In$_3$GaP$_4$ (indium gallium phosphide) (space group No. 38) was studied in DFT-r2SCAN, where its In–neighbour distance averaged over the 4 closest atoms equals 2.548 angstrom.

ordered InTe$_{0.25}$Se$_{0.25}$S$_{0.5}$ (space group No. 8) was studied in r2SCAN+D3(BJ), where its In–neighbour distance averaged over the 4 closest atoms equals 2.673 angstrom.

AlInGaBAs$_4$ (space group No. 6) was studied in DFT-HSE06, where its In–neighbour distance averaged over the 4 closest atoms equals 2.583 angstrom and its Al–neighbour distance averaged over the 4 closest atoms equals 2.443 angstrom.

In$_3$GaP$_2$Sb$_2$ (space group No. 5) was studied in DFT-HSE06, where its In–neighbour distance averaged over the 4 closest atoms equals 2.691 angstrom and its Ga–neighbour distance averaged over the 4 closest atoms equals 2.531 angstrom.